Computed values

Crystal; Symmetry; System; Functional; Remark; Result
zinc-blende gallium monoarsenide; -; substitutional gold on the gallium site (Au_Ga), charge 0, spin 1, about C3v symmetry, nucleus: As with 3 Ga at 2.42 to 2.43 Å and 1 Au at 2.47 Å, 2.47 Å from the atom with the most spin; DD-PBE0 on HSE06 geometries; "the ground state is unsure; sensitive to the k-mesh"; site spin magnetisation (Voronoi-cell integration) 0.033 electrons
coherent Si₀.₅Ge₀.₅/Si(001) heterostructure with Si₀.₅Ge₀.₅ strained to the substrate; -; "Ge atom (bonded to 3 Si at 2.41 to 2.43 Å; 2.1 Å from the defect's centre; 1.9 Å into the Si0.5Ge0.5 from the interface) at a Si vacancy (charge -2; 0.7 Å into the Si0.5Ge0.5 from the interface) in a stack"; HSE06 ΔSCF; "atoms' shifts narrowly missed their lab check; one small model of the interface"; Ge 2p binding energy shift with respect to the same atom without the defect -1.31 eV
bare Ta(110) slab; -; "Cl atom (in ClSi; bonded to Si) of reacted SiCl4 (split into ClSi (on Ta) and 3 × Cl (on Ta)), coverage = 0.81/nm2"; r²SCAN on r²SCAN+rVV10 geometries; other products may be lower; "ground-state Bader charge of Cl -0.76 e; atoms-in-molecules (AIM) charge on Cl with the core vacancy present and its charge counted -0.08 e; increase in the adsorbate's Bader electron population with the core hole (an overestimate of the charge transfer) 0.84"
Mn_Si substitutional defect at the coherent heterointerface of C54 TiSi₂(001) and α-quartz SiO₂(0001) (O-terminated); -; one solute in every 0.59 nm², 1:1 surface cells coincident, 0.1° twist, SiO₂ lattice strained by -2.9% and -3.4%, axes ordered from a (shortest) to c (longest); RPBE; "the same calculation in r2SCAN missed its lab check; an idealized interface, with no sites tried inside the SiO2; may depend strongly on the coverage; the conductor would break within itself first; the fracture surfaces are metastable; the bare oxygen-rich face may have a lower form"; change in ideal work of separation per segregant atom, Rice-Wang thermodynamic model, segregant on the TiSi₂ fracture surface (negative if embrittling) -0.14 eV
adsorbate-free Rh(111) surface; -; ordered monolayer of the alcohol C10H5F17O (R-OH → RO* + ½ H2, R = 1H,1H,2H,2H-perfluorodecyl), 3.22 molecules per square nanometre, with 2 in the computational cell; optB88-vdW on rev-vdW-DF2 geometries; "not checked against measurements; noisy by about 0.05 eV"; Φ_bare 5.46 eV
zinc-blende GeSi; -; substitutional zinc on the silicon site (Zn_Si), an ordered alloy, charge 0, spin 1, about C3v symmetry, nucleus: Si with 4 Ge at 2.37 to 2.41 Å, 2.37 Å from the atom with the most spin, mean of 3 alike; PBEsol on HSE06 geometries; "probably depends on the cell's size; the isotropic part lacks core polarization"; "A_iso(²⁹Si) 1.05 MHz; silicon-29 dipolar hyperfine coupling constant (A∥ − A_iso)/2 -0.53 MHz"
inward diffusion of N at hexagonal MoSi₂(10-11) terminated by Si; -; θ_N = 9.8 nm⁻² (7 atoms/cell), least-bound atom, IS: lowest subsurface minimum at depth ≤ 2.15 Å, FS: lowest minimum at depth 2.15–4.3 Å, rest of the adlayer still adsorbed; rev-vdW-DF2 + harmonic transition-state theory; "not checked against measurements; the layer reconstructs the surface, and other reconstructions may be lower; a whole plane shifted sideways, so it may depend on the slab's size"; "common logarithm of the first-order rate constant (s⁻¹) at 200 °C -13.6; common logarithm of the first-order rate constant (s⁻¹) at 300 °C -8.9; common logarithm of the first-order rate constant (s⁻¹) at 400 °C -5.7"
gas-phase reaction Si(CH₃)₂(OCH₃)₂ + CH₃OH → Si(CH₃)(OCH₃)₃ + CH₄; -; -; r²SCAN-D4//ωB97X-D3(BJ); -; enthalpy of reaction at 298 K -118.8 kJ/mol
transition state of the gas-phase protolysis MoO2Br2 + CH3C(O)OH → MoO2(CH3C(O)O)Br + HBr; -; reaction path with spin multiplicity 1; ωB97X-D3(BJ); -; "forming H–Br bond length 1.47 Å; Mayer bond order (MBO) of the H–Br bond being formed 0.83"
reaction chd* → cyclo[CH₂CHCHCHCHCH]* + H* on Mo(110) precovered with 3.6 N(CH₃)₂ per nm²; -; 1.12 nm² cell, chd: 1,3-cyclohexadiene; optB88-vdW//rev-vdW-DF2; "the same calculation in rev-vdW-DF2 missed its lab check on clean surfaces' barriers; the layer rearranges into a higher form than its reference, and a lower one may exist; any barrier to entering the layer is left out"; E_a,app (from the gas-phase reactant) -0.78 eV
adsorbate-free Al(111) surface; -; ordered monolayer of the phosphonic acid C6H2F5O3P (R-PO(OH)2 → RPO3H* + ½ H2, R = pentafluorophenyl); r²SCAN+rVV10 on rev-vdW-DF2 geometries; "not checked against measurements; a thicker slab binds a little more weakly; a small difference, which magnifies errors"; "differential reaction energy per molecule from 2.90 to 3.63 molecules/nm² (negative = favorable) -3.6 eV; differential reaction energy per molecule from 3.63 to 4.15 molecules/nm² (negative = favorable) -3.1 eV"
Al₇GaN₈; Cm; substitutional silver on the gallium site (Ag_Ga), alloy with an ordered atomic arrangement; r²SCAN with HSE06 band edges; a further charge may be stable; "most positive stable charge 0.00 e; lowest value of q among the stable charge states -2 e"
AlH(CH₃)₂ adsorbed on the CH₂CHCH₂-precovered (2.9 nm⁻²), Al/Ir-terminated IrAl(110) surface; -; surface cell area 1.02 nm²; rev-vdW-DF2; -; "q_ads (Bader) 0.36 e; work function shift upon adsorption 0.25 eV; top harmonic vibrational frequency of the adsorbed species 3006 cm-1"
GaN; P63mc; recoiling Ga atom, wurtzite structure, bonded to 4 N, 192-atom cell at 0 K, kicked along [-0.7 1 -0.3 0.12], 50° from pointing at a bonded neighbour, on a line that passes 0.8 Å from the Ga atom 3.1 Å ahead; r²SCAN molecular dynamics; "not checked against measurements; from the kinematics of one head-on collision with a free atom"; "minimum incident Xe ion energy to transfer the threshold displacement energy (any surviving defect) 37.7 eV; minimum electron kinetic energy to reach the recoil threshold for any residual lattice damage 660 keV"
gaseous TiCl4(NMe3); -; name: tetrachloro(trimethylamine)titanium; binary-encounter-Bethe (BEB) theory on G0W0 levels//ωB97X-D3(BJ); not checked against measurements; "total electron ionization cross section at 100 eV 27.7 Å²; total electron ionization cross section at 200 eV 21.7 Å²; total electron ionization cross section at 500 eV 12.6 Å²; total electron ionization cross section at 1000 eV 7.58 Å²"
gas-phase dissociative ionization e⁻ + Pd(NH2)(acac) → Pd(acac) + NH2⁺ + 2 e⁻; -; acac: acetylacetonato; PBE0-D3(BJ)//ωB97X-D3(BJ); not checked against measurements; thermochemical threshold E_th(0 K) 13.24 eV
a-InGaZnO (In:Ga:Zn = 3:1:2); -; "O atom (bonded to 1 In, 1 Ga and 2 Zn; 3.62 Å from the defect) at an O vacancy (charge +2; the missing O was bonded to 2 In and 1 Zn; nearest metals Zn at 2.2 Å, In at 2.6 Å, In at 2.6 Å, Zn at 2.9 Å and In at 3.1 Å)"; DFT-r2SCAN; "not checked against measurements; a learned potential made the glass; without the cell's charged background, about 0.2 eV higher per unit of positive charge; with the core hole its sign may differ"; "initial-state contribution to the O 1s binding energy shift from the average over O atoms in the defect-free film 0.50 eV; initial-state ΔBE(O 1s) vs. the same atom without the defect 0.10 eV"
surface step ZrI₄* + AlCl₂* → AlCl₂I* + ZrI₃* at the Al-terminated (110) facet of D0_23-type ZrAl₃; -; -; harmonic transition-state theory on rev-vdW-DF2; this method missed its lab check on barriers; "200 °C forward rate constant per site at unit coverages, log10(k/s⁻¹) 8.3; 300 °C forward rate constant per site at unit coverages, log10(k/s⁻¹) 9.0; 400 °C forward rate constant per site at unit coverages, log10(k/s⁻¹) 9.6; log10 of the site-normalized backward rate constant in s⁻¹ at unit coverages, 300 °C 10.6"
gaseous AlCl(NCO); -; name: chloro(isocyanato)aluminium; G0W0@ωB97X-D3(BJ)//ωB97X-D3(BJ); not checked against measurements; "negative of the energy of occupied level 1 relative to vacuum, counted from the highest, degenerate levels grouped 9.1 eV; negative of the energy of occupied level 2 relative to vacuum, counted from the highest, degenerate levels grouped 11.6 eV; negative of the energy of occupied level 3 relative to vacuum, counted from the highest, degenerate levels grouped 12.5 eV; negative of the energy of occupied level 4 relative to vacuum, counted from the highest, degenerate levels grouped 14.0 eV; negative of the energy of occupied level 5 relative to vacuum, counted from the highest, degenerate levels grouped 14.4 eV; negative of the energy of occupied level 6 relative to vacuum, counted from the highest, degenerate levels grouped 16.1 eV"
HfZrO4; P-1; Cd on Hf's site, an ordered alloy; r²SCAN with HSE06 band edges + a polaron self-interaction correction; a charge may not be stable; "0–0 transition energy for electron capture starting from charge state -1 4.15 eV; Franck–Condon relaxation energy on electron trapping by the -1 charge state 1.08 eV; mean phonon energy E_ph for capture of an electron by the -1 charge state 52 meV; S (Huang–Rhys, lower bound) for e⁻ capture at q = -1 20.9; classical barrier height E_b for radiationless electron capture at defect charge -1 2.19 eV; emission FWHM at 300 K for electron capture in charge state -1 0.64 eV"
[Mn(C₅H₇O₂)(OH)(H₂O)₂] in water; -; "distorted trigonal bipyramidal, sextet, ligand bound by 2 carbonyl O; ligand, in any protonation state: acetylacetonate"; ωB97M-V/SMD//B3LYP-D4 with no outer waters; -; "q_IAO(Mn) 1.42 e; intrinsic atomic orbital charge on the acetylacetonate ligand -0.76 e; hydroxo ligand charge q(OH) from IAO population analysis -0.80 e; IAO charge per coordinated H2O (avg.) 0.07 e; IAO charge on the most positive H 0.432 e; spin population at the Mn center 4.77"
zirconium substituted for copper at the (112)[1-10] symmetrical tilt grain boundary in theta-CuAl₂; -; one solute per 0.83 nm² of boundary area; RPBE; not checked against measurements; segregation energy at the most stable site, relative to a substitutional site in bulk CuAl₂ (negative = favorable segregation) -1.68 eV
wurtzite aluminium nitride; P6₃mc; complex formed by substitutional hafnium on the aluminum site and hydrogen at an interstitial site (Hf_Al–Hᵢ), charge -1, C1 symmetry, local vibrational mode: the 2nd highest of 3; DFT-r2SCAN; -; "proportion of the vibrational mode's kinetic energy localised on the hydrogen of the defect 0.97; tilt of the defect H atom's oscillation direction away from the c-axis 89 °"
a-In-Ga-O (cation ratio In:Ga = 1:5); -; Ga atom (bonded to 5 O at 1.80 to 2.08 Å), sample 5, generated by quenching, no defect introduced; LAK on r²SCAN geometries; "such values missed their lab check; a learned potential made the glass"; nuclear quadrupole coupling constant C_Q of ⁷¹Ga -29.6 MHz
tungsten on the silicon site near the Si₄O₅N₂/silicon(001) interface; -; 1.4 Å into the amorphous Si4O5N2 from interface 2, at a site bonded to 1 N + 3 O, Fermi level at the VBM of Si, against bcc W and Si; DFT-r2SCAN; "one site in one model; not checked against measurements"; "ΔE_f, charge state +1 4.75 eV; ΔE_f, charge state 0 5.11 eV"
a-InGaZnO (In:Ga:Zn = 3:2:1); -; "O atom (bonded to 2 In, 1 Ga and 1 Zn; 3.94 Å from the defect) at an O vacancy holding one H (charge +1; as H on metal; the missing O was bonded to 2 In, 1 Ga and 1 Zn; nearest metals Ga at 1.8 Å, Zn at 2.1 Å, In at 2.2 Å, In at 2.5 Å and In at 3.4 Å)"; DFT-r2SCAN; "not checked against measurements; a learned potential made the glass; without the cell's charged background, about 0.2 eV higher per unit of positive charge; with the core hole its sign may differ"; "initial-state contribution to the O 1s binding energy shift from the average over O atoms in the defect-free film 0.34 eV; initial-state ΔBE(O 1s) vs. the same atom without the defect 0.12 eV"
interstitial H in amorphous In-Sb oxide (In:Sb = 5:1); -; mean over sites; HISS + transition-state theory with r²SCAN prefactors; "a learned potential made the glass; not checked against measurements"; "log10 of the proton hop rate (s⁻¹) to another O, lowest-barrier hop, charge state +1, 100 °C 4.0; log10 of the proton hop rate (s⁻¹) to another O, lowest-barrier hop, charge state +1, 250 °C 6.5; log10 of the proton hop rate (s⁻¹) to another O, lowest-barrier hop, charge state +1, 400 °C 8.0"
a-In-Zn-O (cation ratio In:Zn = 2:1); -; "O atom (bonded to 3 In; 2.91 Å from the defect) at an O vacancy with one H 4.4 Å away (charge -1; as H on metal; the missing O was bonded to 2 In and 2 Zn; the metals nearest to the vacant site are In at 1.8 Å, In at 2.0 Å, Zn at 2.2 Å, Zn at 3.2 Å and In at 3.5 Å)"; HSE06 on r²SCAN geometries; "such values missed their lab check; a learned potential made the glass; the structure isn't a minimum in HSE06; it may ionize in a larger cell; metals trap two of the electrons, and in HSE06 such forms are almost never as stable as charge +1"; ¹⁷O quadrupolar coupling constant C_Q 5.05 MHz
Cl-doped rutile GeO₂ (P42/mnm) with 3.12% of the O sites substituted (2.2×10²¹ cm⁻³); -; periodic array of neutral dopants, at the undoped r2SCAN lattice, site symmetry mm2; DFT-r2SCAN; not checked against measurements; "⟨d_NN⟩ around Cl 2.177 Å; min. NN distance of Cl 2.177 Å; longest first-neighbour distance around the chlorine atom 2.178 Å; Cl offset from the regular lattice position 0.08 Å; average distance from the original host atom to its nearest neighbors before substitution 1.888 Å"
gas-phase abstraction Pt(CH3)3Cp + F → Pt(CH2)(CH3)2Cp + HF; -; -; r²SCAN-D4//ωB97X-D3(BJ); the same calculation in ωB97M-V missed its lab check on transition metals' reaction enthalpies; enthalpy of reaction at 298 K -159.9 kJ/mol
monoclinic zirconium(IV) oxide; -; substitutional indium on the zirconium site (In_Zr), q = +1, S = 1, approximate C1 symmetry; PBEsol on HSE06 geometries; a lower, rearranged state exists; "total spin population on the In atoms 0.00 electrons; total spin population on the O atoms 2.07 electrons; total spin population on the Zr atoms -0.07 electrons"
amorphous In-Zn oxide (In:Zn = 5:1); -; "In atom (bonded to 6 O; to 5 O without the defect; 3.71 Å from the defect) at an O vacancy with one H 3.4 Å away (charge -1; as H on metal; the missing O was bonded to 3 In and 1 Zn; the metals nearest to the vacant site are In at 1.7 Å, In at 2.0 Å, In at 2.4 Å, In at 2.5 Å and Zn at 3.7 Å)"; DFT-r2SCAN; "such values missed their lab check, which had only other elements; a learned potential made the glass; the structure isn't a minimum in HSE06; it may ionize in a larger cell; metals trap two of the electrons, and in HSE06 such forms are almost never as stable as charge +1"; "C_Q(¹¹⁵In) -333 MHz; asymmetry parameter η of the electric field gradient tensor 0.32"